Q: What does PBEsol give for trigonal Ba₂SrNb₃O₉ (#164)?
A: The calculated density is 6.498 g/cm³, the average nearest-neighbour interatomic distance is 2.195 Å, the lattice parameter a is 5.742 Å, the unit-cell edge length c is 7.025 Å, the average bond length from Sr to its 12 closest atoms is 2.857 Å and the average bond length from Ba to its 12 closest atoms is 2.877 Å.

Task: estimate the PBE+D3(BJ) result for monoclinic W₃MoS₄O₄ (#8).
Answer: direction-averaged hole mass mh (harmonic mean) 0.525 m₀ and E_mix (ref. W₃MoS₈ and W₃MoO₈, both Imm2) 54.92 meV per atom

Q: What does PBE give for trigonal InGa₂AsSb₂(11-20) surface (#156) (8.8 Å film)?
A: The E_vac − E_VBM is 4.69 eV.

Task: estimate the PBEsol result for a thin (111)-oriented layer of La₂MnGa₆ (about 10 Å thick (on the ordered crystal's own axes)).
Answer: workfunction 3.91 eV

Task: estimate the rigid-ion Morse (force field) result for monoclinic SnGe₂O₆ (#5).
Answer: bulk elastic modulus 40 GPa

Task: estimate the PBE+D3 result for a substitutional Sb impurity in a sheet of elemental phosphorus (P) (under +0.8% of biaxial strain in its plane, 6.25% Sb).
Answer: computed maximum gap around the Fermi energy 0.871 eV and computed energy gap between occupied and unoccupied states 0.871 eV

Q: What does PBE give for the neutral O interstitial in wurtzite magnesium telluride (#186) (36-atom cell, Mg-rich)?
A: The formation enthalpy is -1.31 eV.

Q: What does PBE give for rhombohedral CdHgSSe(11-20) surface (#160) (8.5 Å film)?
A: The electron affinity χ is 4.52 eV.

Q: What does PBE give for rocksalt lanthanum monosulphide(001) surface (#225) (17.4 Å film) (remark: doubtful: it includes the strain energy of another functional's geometry)?
A: The surface energy is 0.54 J/m2.

Q: What does r2SCAN give for a freestanding sheet of monoclinic HfZrSe₂Te₂ (#10) (1 layer)?
A: The D(E) averaged from about 0.2 eV below to about 0.2 eV above EF is 0.107 states/eV per atom.

Q: What does LDA give for Cu replacing Cd in rhombohedral Mg₂CdZnO₄ (#160) (1 in 4) (remark: doubtful)?
A: The total spin moment per cell is 0.000 μB and the largest local spin magnetic moment μ_spin is 0.000 μB.

Task: estimate the PBEsol result for HfZrO4 (I-4m2).
Answer: volume 14.1 A^3/atom

Task: estimate the MACE-MPA-0 (machine-learned potential) result for Fe3NiAs2 (Pmn21).
Answer: formation energy from the elements -0.10 eV per atom

Q: What does LDA give for a freestanding sheet of monoclinic Bi₃SbSe₃Te₃ (#8) (2 layers) (remark: doubtful)?
A: The E_vac − E_VBM is 5.21 eV.

Q: What does r2SCAN give for the (11-20) surface of BaAlSi (P-6m2) (4.3 Å film)?
A: The surface energy is 0.85 J/m2.

Q: What does r2SCAN give for trigonal ZrV₂N₃ (#164)?
A: The lattice parameter a is 3.042 Å, the unit-cell edge length c is 7.314 Å, the calculated density is 6.661 g/cm³, the average nearest-neighbour interatomic distance is 2.116 Å and the shortest interatomic distance is 2.092 Å.

Q: What does SCAN give for neutral Co on the Ge site in Heusler FeCo₂Ge (#225) (32-atom cell, from the pure elements) (remark: doubtful: it includes the strain energy of another functional's geometry)?
A: The formation enthalpy is 1.00 eV.

Task: estimate the PBEsol result for a freestanding sheet of Hf₂ZrSeS₅ (remark: doubtful: the cell and its end members may not have kept one structure).
Answer: ΔE_mix vs. isostructural 2D Hf₃SeS₅ and 2D Zr₃SeS₅ 0.399 meV per atom

Task: estimate the LDA result for orthorhombic LiSrSb(010) surface (#62) (7.1 Å film).
Answer: average nearest-neighbour interatomic distance 2.854 Å, film thickness t from the outermost nuclear positions 6.700 Å and shortest interatomic distance 2.655 Å

Q: What does LDA give for a freestanding sheet of trigonal NbSSe (#164) (1 layer) (remark: doubtful: it includes the strain energy of another functional's geometry)?
A: The formation energy from the elements is -1.00 eV per atom.

Task: estimate the LDA result for orthorhombic Nb₂AsP(010) surface (#44) (6.8 Å film).
Answer: workfunction 4.85 eV

Task: estimate the r2SCAN result for Ge replacing Al (next to 5 Al and 1 As) in rhombohedral Al₆As (#166) (2.08% Ge) (remark: doubtful: the average over energy may be far from the value at the Fermi level itself, and can even change the other way).
Answer: D(E) averaged from about 0.4 eV below to about 0.4 eV above EF 0.278 states/eV per atom

Q: What does PBE give for the (0001) surface of beta-Si3N4 (P63/m) (4.4 Å film) (remark: doubtful: it includes the strain energy of another functional's geometry)?
A: The surface energy is 2.86 J/m2.
When Si3N4 (phase not stated) is measured, the mean surface energy is 1.8 J/m² (powder, clean, not oxidised).

Q: What does PBE give for La substituting for Zr in HfZrSnS6 (P3m1) (1 in 4) (remark: doubtful: it includes the strain energy of another functional's geometry)?
A: The energy of substitution is 1.59 eV.